We ran r2SCAN on larsenite (PbZnSiO₄) and found that its bulk modulus B is 56 GPa.

We ran r2SCAN+rVV10 on VMo3Sb4O4F36 [P1] and found that its bulk modulus B is 18 GPa.

We ran r2SCAN+rVV10 on Ag2ZnSnTeS3 [Cm] and found that its bulk modulus B is 58 GPa.

When Pb₃₁VSe₃₂ [Pm3̄m, #221] is calculated with r2SCAN+rVV10, the bulk modulus B is 55 GPa.

When Ta₃C [R3̄m, #166] is calculated with PBEsol, the bulk modulus B is 245 GPa.

We ran r2SCAN+rVV10 on CaNi2Zn3 [P6/mmm] and found that its bulk modulus B is 103 GPa.

When TiReB [Cmcm] is calculated with r2SCAN, the bulk modulus B is 288 GPa.

When LiPd3 [Pm-3m] is calculated with r2SCAN, the bulk modulus B is 134 GPa.

When ordered BeGe₀.₅Si₀.₅P₂ [I4̄, #82] is calculated with r2SCAN, the bulk modulus B is 95 GPa.

When Hf₆ON [R3̄, #148] is calculated with r2SCAN, the bulk modulus B is 159 GPa.

We ran r2SCAN+U+rVV10 on Lu₂NiMnO₆ [P2₁/c, #14] and found that its bulk modulus B is 208 GPa.

When Tl2BaO2 [R-3m] is calculated with r2SCAN+rVV10, the bulk modulus B is 38 GPa.

When Sc₂Au [Pnma, #62] is calculated with r2SCAN, the bulk modulus B is 91 GPa.

When quadruple perovskite YCu₃Cr₄O₁₂ is calculated with r2SCAN+U, the bulk modulus B is 230 GPa.

When VCrC₂ [P4/mmm, #123] is calculated with PBEsol, the bulk modulus B is 315 GPa.

When ScAl₂CON [R3̄m, #166] is calculated with r2SCAN, the bulk modulus B is 192 GPa.

When LaTi₇Ta₈C₁₆ [P1̄, #2] is calculated with r2SCAN, the bulk modulus B is 270 GPa.

We ran r2SCAN+rVV10 on Zr3AsTe3 [P21/m] and found that its bulk modulus B is 61 GPa.

We ran r2SCAN+rVV10 on CsDyMgTe3 [Cmcm] and found that its bulk modulus B is 22 GPa.

We ran r2SCAN+rVV10 on Ag₂SnTe₂Se [Cmc2₁, #36] and found that its bulk modulus B is 45 GPa.

We ran r2SCAN on HfNi2Si2 [I4/mmm] and found that its bulk modulus B is 190 GPa.

We ran r2SCAN on Hf₅BSb₃ [P6₃/mcm, #193] and found that its bulk modulus B is 132 GPa.

We ran r2SCAN+rVV10 on Cs₂Hg₂NiBr₈ [C2/m, #12] and found that its bulk modulus B is 15 GPa.

We ran r2SCAN+rVV10 on AlGeSe [R3̄m, #166] and found that its bulk modulus B is 38 GPa.

We ran r2SCAN on TiMoN₂ [P6̄m2, #187] and found that its bulk modulus B is 321 GPa.

We ran r2SCAN on KCu7Ga8O16 [C2/m] and found that its bulk modulus B is 161 GPa.

When HoMn₆Ge₆ [P6/mmm, #191] is calculated with r2SCAN, the bulk modulus B is 135 GPa.

We ran r2SCAN+rVV10 on LiN₂ [P6₃/mmc, #194] and found that its bulk modulus B is 59 GPa.

When Sc3CrO6 [R-3] is calculated with r2SCAN+U, the bulk modulus B is 191 GPa.

When Cu5O2(PO4)2 [P-1] is calculated with r2SCAN+U, the bulk modulus B is 77 GPa.

We ran r2SCAN+rVV10 on Pr₂CrN₃ [Immm, #71] and found that its bulk modulus B is 158 GPa.

We ran r2SCAN on spinel zinc cobaltite and found that its bulk modulus B is 230 GPa.